Computed values

r2SCAN+rVV10 on rev-vdW-DF2 geometries run on clean (111) facet of Cu₂O, ordered monolayer of the carboxylic acid C13H23F3O2 (R-COOH → RCOO* + H*, R = 12,12,12-trifluorododecyl, H* on a surface anion), 3.23 × 10¹⁴ molecules/cm², 1 per cell (remark: not checked against measurements; a non-stoichiometric surface may be more stable; protons moved, so the layer isn't quite the equation's product; includes a rearrangement of the surface) finished: grafting energy per molecule from the vapour onto the ungrafted surface (favourable when negative) = -2.57 eV
B2GP-PLYP-D3(BJ)//ωB97X-D3(BJ) run on Al(OH)₂⁺ + OH + 2e⁻ channel in electron ionization of gas-phase Al(OH)₃ (remark: not checked against measurements; a structure keeps a stray imaginary mode) finished: 0 K thermochemical limit for the reaction = 12.72 eV
LAK on r2SCAN geometries run on a-InGaZnO₄ (low density, 5.24 g/cc), H atom (of a hydroxyl; nearest O at 0.966 and 2.47 Å; its O has Ga at 1.88 Å (which has 4 O), In at 2.15 Å (5 O)) at interstitial H (charge +1; as a hydroxyl; nearest metals Ga at 2.4 Å, In at 2.6 Å, Zn at 3.2 Å, Zn at 3.4 Å and Ga at 3.8 Å) (remark: such values missed their lab check, which had only other elements; a learned potential made the glass; the structure isn't a minimum in HSE06) finished: electric quadrupole coupling constant C_Q of the ²H nucleus = 0.299 MHz, ηQ = 0.09
ωB97M-V/SMD//B3LYP-D4 run on Sn-O scission by HCl(aq) in Sn(CH₃)(OH)₂-OSn(OH)₂CH₃ (Sn-oxo resist cluster model), via initial addition of the incoming ligand to the metal, 1 M etchant as a preformed complex, 3 added explicit waters (remark: this method missed its lab check; the vibrations don't confirm a saddle; includes the metal's uptake of water; the metal may hold too few waters; forms with a further bridge, which can be much lower, were left out) finished: Eel(TS2, Sn–O cleavage) − Eel(separated reactants) = -117.8 kJ/mol